Calculations on a Cl atom (bonded to B, and to Ta of the surface; one of 2 alike) of intact adsorbed BCl3 on structurally distorted (100)-oriented cubic TaN with a bare surface (coverage 0.65 per nm²) with RPBE ΔSCF on r²SCAN+rVV10 geometries (remark: not checked against measurements; the thin slab distorts; the surface is metastable, as it has a lower form; the slab is probably too thin, so it may be 0.4 eV off; a bond of the surface opens) yield a Cl 2p3/2 binding energy shift relative to Cl bonded to B in gas-phase BCl3 (work function of the adsorbate-free surface added) of -3.21 eV.
With PBEsol ΔSCF on r²SCAN+rVV10 geometries, we obtain for a Cl atom (bonded to 2 Ga of the surface) of reacted SiMe3Cl (split into C3H9Si (on O) and Cl (on Ga)) on pristine β-Ga2O3(010) (coverage 0.73 per nm²) (remark: not checked against measurements; the surface is metastable, as it has a lower form; other products may be lower) a Cl 2p3/2 core-electron binding energy (CEBE) shift referenced to Cl attached to Si in an isolated Si(CH3)3Cl molecule of 0.03 eV.
With r²SCAN ΔSCF on r²SCAN+rVV10 geometries, we obtain for a Cl atom (bonded to Nb) of intact adsorbed NbCl5 on bare Ir(111) (coverage 0.98 per nm²) (remark: not checked against measurements; a charge-transfer final state, so the main line may lie higher) a ΔEB(Cl 2p3/2) + Φ(adsorbate-free surface), relative to the average over 5 Cl bonded to Nb in gaseous NbCl5 of -2.62 eV and a final-state (screening) part of the Cl 2p3/2 shift (relative to Cl bonded to Nb in gaseous NbCl5, a mean over 5 such atoms, after adding the adsorbate-free surface's work function) of -1.96 eV.
With all-electron r²SCAN ΔSCF on r²SCAN+rVV10 geometries, we obtain for a Cl atom (bonded to Mo; one of 4 alike) of gaseous tetrachlorooxomolybdenum (MoOCl4) (isolated molecule) (remark: its lab check passed, but lacked some of these elements) an EB(Cl 2p3/2) − EB(Cl 2p3/2, Cl bonded to H in HCl gas) of -1.58 eV.
Calculations on a Cl atom (bonded to 4 Cu of the surface) of reacted HCl (split into Cl (on Cu) and H (on Cu)) on bare Cu(100) surface (coverage 0.99 per nm²) with PBEsol ΔSCF on r²SCAN+rVV10 geometries (remark: not checked against measurements; other products may be lower) yield a Cl 2p3/2 binding energy shift relative to Cl bonded to H in gas-phase HCl (work function of the adsorbate-free surface added) of -3.97 eV.
With r²SCAN ΔSCF on r²SCAN+rVV10 geometries, we obtain for a Cl atom (in Cl4Mo; bonded to Mo, and to 2 Ag of the surface) of the adsorbed product of the step MoCl5 → MoCl4* + Cl* on bare Ag(111) surface (coverage 0.87 per nm²) (remark: not checked against measurements; may be in another magnetic state; the product may have lower forms) a Cl 2p3/2 binding energy shift relative to Cl bonded to H in gas-phase HCl (work function of the adsorbate-free surface added) of -6.48 eV, a Cl 2p3/2 BE shift, initial-state part (adsorbate-free surface WF added, reference: Cl bonded to H in gas-phase HCl) of -0.36 eV and an electronic relaxation part of the work-function-corrected chlorine 2p3/2 XPS shift vs. Cl attached to H in HCl vapour (Φ of the adsorbate-free surface added) of -6.12 eV.
Calculations on a Cl atom (bonded to B; accepting an H bond from O; one of 3 alike) of intact adsorbed BCl3 on α-quartz SiO2(10-10) with 7.6 vicinal silanols per nm² (coverage 0.76 per nm²) with r²SCAN ΔSCF on r²SCAN+rVV10 geometries (remark: not checked against measurements) yield an EB(Cl 2p3/2) − EB(Cl 2p3/2, Cl bonded to B in BCl3 gas) of -1.88 eV, a ΔBE_initial(Cl 2p3/2) vs. Cl bonded to B in BCl3(g) of -0.96 eV and a Cl 2p3/2 BE shift due to final-state effects, referenced to Cl bound to B in BCl3 vapor of -0.92 eV.
With r²SCAN ΔSCF on r²SCAN+rVV10 geometries, we obtain for a Cl atom (bonded to Ta; Cl-Ta 2.31 Å; one of 2 alike) of intact adsorbed TaCl5 on bare monoclinic-phase ZrO2 (-111) substrate (coverage 0.75 per nm²) (remark: not checked against measurements) a Cl 2p3/2 chemical shift referenced to gas-phase TaCl5, mean of 5 Cl bonded to Ta of -1.91 eV, a Cl 2p3/2 initial-state CLS relative to the Cl bonded to Ta in the free TaCl5 molecule, mean of 5 such atoms of -0.80 eV and a ΔBE_final(Cl 2p3/2) vs. Cl bonded to Ta in gas-phase TaCl5, averaged over 5 atoms of this kind of -1.11 eV.
Calculations on a Cl atom (in Cl3H5HfN3Ti; bonded to Ti; accepting 2 H bonds from N) of the adsorbed product of the step Hf-N-H* + TiCl4 → Hf-N-TiCl3* + HCl (earlier: HfCl4 binds at N-H and loses Cl as HCl, then NH3 replaces the grafted group's Cl with NH2, releasing HCl (three times)) on (0001)-oriented β-Si3N4 with surface concentrations of 6.0 × 10¹⁴ NH2/cm² and 6.0 × 10¹⁴ NH/cm² (coverage 0.67 per nm²) with HSE06 ΔSCF on r²SCAN+rVV10 geometries (remark: not checked against measurements; the product may have lower forms) yield an EB(Cl 2p3/2) − EB(Cl 2p3/2, Cl bonded to Ti in TiCl4 gas) of -4.82 eV.
Calculations on a Cl atom (bonded to Mo, and to Y of the surface; Cl-Mo 2.67 Å, Cl-surface Y 2.77 Å) of intact adsorbed MoO2Cl2 on adsorbate-free Y2O3(111) in the bixbyite structure (coverage 0.52 per nm²) with HSE06 ΔSCF on r²SCAN+rVV10 geometries (remark: not checked against measurements; partly dissociated, with a bond stretched by over 18%; at best metastable, as a reacted form is lower) yield an EB(Cl 2p3/2) − EB(Cl 2p3/2, Cl bonded to Mo in MoO2Cl2 gas) of -3.10 eV.
Calculations on a Cl atom (bonded to Si; one of 2 alike) of intact adsorbed SiCl4 on HfO2(001) (monoclinic, hydroxylated, bridging OH at 7.6 nm⁻²) (coverage 0.95 per nm²) with r²SCAN ΔSCF on r²SCAN+rVV10 geometries (remark: not checked against measurements) yield an EB(Cl 2p3/2) − EB(Cl 2p3/2, Cl bonded to Si in SiCl4 gas) of -1.79 eV, a ΔBE_initial(Cl 2p3/2) vs. Cl bonded to Si in SiCl4(g) of -0.56 eV and a Cl 2p3/2 BE shift due to final-state effects, referenced to Cl bound to Si in SiCl4 vapor of -1.23 eV.
With RPBE ΔSCF on r²SCAN+rVV10 geometries, we obtain for a Cl atom (bonded to Ti of the surface) of the adsorbed product of the step AlCl3 → AlCl2* + Cl* on bare (100) face of TiN (coverage 0.86 per nm²) (remark: not checked against measurements; the product may have lower forms) a Cl 2p3/2 binding energy shift relative to Cl bonded to Al in gas-phase AlCl3 (work function of the adsorbate-free surface added) of -5.75 eV.